Within r²SCAN, trigonal HfNbSnB (P-3m1) is found to have a Nb–B nearest-neighbor distance of 2.28 Å, a Hf–B nearest-neighbor distance of 2.32 Å and a Nb–Sn nearest-neighbor distance of 2.99 Å.

Within r²SCAN, trigonal MgPtNpO6 (P-31c) is found to have an opposite-spin valence band edge below the VBM of 0.06 eV and an onset of opposite-spin states above the bottom of the conduction band of 0.09 eV.

Within r²SCAN, tetragonal Zr2Ir5AlB2 (P4/mbm) is found to have an ε″ (interband, 3 eV) of 18 and an ε″ (interband, 5 eV) of 12.

SrNi4Ge6 (I-42m) was studied in r²SCAN, where its density ρ equals 7.10 g/cm³.

KCo2In9 (P6/mmm) was studied in r²SCAN, where its ε″ (interband, 3 eV) equals 17 and its ε″ (interband, 5 eV) equals 5.6.

tetragonal ScPd5Te (P4/mmm) was studied in r²SCAN, where its average partial charge on scandium by Bader partitioning equals 1.68 e, its average partial charge on palladium by Bader partitioning equals -0.38 e and its average partial charge on tellurium by Bader partitioning equals 0.21 e.

Within r²SCAN, trigonal Ho2O2Se (P-3m1) is found to have a hole effective mass mh* in the (001) plane of 0.52 m_0 and a mh* along c of 4.4 m_0.

triclinic TlFeTc2O8 (P-1) was studied in r2SCAN+U, where its Tc–O nearest-neighbor distance equals 1.72 Å, its Fe–O nearest-neighbor distance equals 2.03 Å and its Tl–O nearest-neighbor distance equals 2.86 Å.

orthorhombic La5NiAg2 (Pbam) was studied in r²SCAN, where its formation energy from the elements equals -0.19 eV/atom.

Within r²SCAN, orthorhombic SrPd2In (Pmma) is found to have a Sr-4d N(EF) per eV per Sr atom of 0.27, a Pd-4d N(EF) per eV per Pd atom of 0.22, an In-5s N(EF) per eV per In atom of 0.050 and an In-5p N(EF) per eV per In atom of 0.57.

Within r²SCAN, In7Sn2 (P-31m) is found to have a L* value of 95, a color coordinate a* of 0.00, a b* coordinate in CIELAB colour space of 0.00 and a CIELAB chroma C* of 0.00.

tetragonal AuSb2O6 (P4_2/mnm) was studied in r²SCAN, where its average Bader volume of Au equals 16.5 Å^3, its average Bader volume of Sb equals 9.4 Å^3 and its average Bader volume of O equals 12.6 Å^3.